| crystal | symmetry | case | functional | remark | formation energy [eV/atom] |
|---|---|---|---|---|---|
| Zr4N4At3I | Fmm2 | - | r2SCAN+rVV10 | doubtful: it includes the strain energy of another functional's geometry | -1.73 |
| AgCu9 | Pmmm | - | r2SCAN-L | doubtful: it includes the strain energy of another functional's geometry | 0.04 |
| PtAuAg2 | C2/m | - | r2SCAN | - | -0.05 |
| Cd6SnO8 | Fm-3m | - | AM05 | - | -1.22 |
| FeTa2S6 | C2/m | sheet, 1 layer | r2SCAN | doubtful: it includes the strain energy of another functional's geometry | -0.94 |
| Mg8Ag2In | Imm2 | - | MACE-MPA-0 (machine-learned potential) | - | -0.09 |
| Hf2Pd2Au | Cmcm | - | HSE06 | doubtful: it includes the strain energy of another functional's geometry | -0.81 |
| Sr6TeSe2I6 | C2/m | - | rev-vdW-DF2 | - | -2.01 |
| Ti6RuCu5 | Cmm2 | - | r2SCAN | - | -0.17 |
| MgAg3ZnGa | P21/m | - | r2SCAN+SOC | doubtful: it includes the strain energy of another functional's geometry | -0.05 |
| SnPb3Se2Te2 | Fmm2 | - | PBEsol | - | -0.40 |
| NbV3Mo2Al2 | C2 | - | r2SCAN | - | -0.22 |
| Ni6SbTe2 | I4mm | - | PET-OMat-S (machine-learned potential) | - | -0.16 |
| Zr2TiS3Se3 | R3 | - | rev-vdW-DF2 | - | -1.45 |
| In3GaAl2AsSb5 | P1 | - | r2SCAN | - | -0.27 |
| Sn2Ge4TeS5 | Pm | - | MACE-MPA-0 (machine-learned potential) | doubtful: it relaxed to a cell whose proportions differ from the given one's by over 8% | -0.25 |
| K2HfH2F4 | Amm2 | - | LDA | - | -2.71 |
| IrGeSe | P21 | - | PBEsol | - | -0.44 |
| Zr3SiN | Cmcm | - | r2SCAN+SOC | - | -1.31 |
| GeSeTe | Pmm2 | two-dimensional (2D) nanosheet, 1 layer | r2SCAN+D3(BJ) | - | 0.01 |
| BaSeS | Cc | - | optB88-vdW | - | -1.57 |
| Sr2LaIr6Si6 | Fmmm | - | PET-OMAD-S (machine-learned potential) | - | -0.95 |
| HgZn3Se4 | Cm | - | r2SCAN+D4 | - | -0.67 |
| In5N2PAs2 | R3m | - | r2SCAN+SOC | doubtful: it includes the strain energy of another functional's geometry | -0.06 |
| Cs2ZnSnSe4 | I-42m | - | GAM | - | -0.73 |
| Zr4NbGa3 | I4/mcm | - | HSE06 | - | -0.57 |
| Zr3IrGa5 | P-62m | - | PBEsol | - | -0.71 |
| LaBiO4 | C2/c | - | r2SCAN | - | -2.20 |
| Hf2Ni4ZnAl | P-3m1 | - | PET-OMat-S (machine-learned potential) | - | -0.55 |
| CrFeCo4 | P-1 | - | PBEsol | doubtful | 0.01 |
| Mg3Sn5O8 | Cmm2 | sheet, 1 layer | r2SCAN+rVV10 | doubtful: it includes the strain energy of another functional's geometry | -1.76 |
| ScRhPtSn | I-4m2 | - | HSE06 | doubtful: it includes the strain energy of another functional's geometry | -1.10 |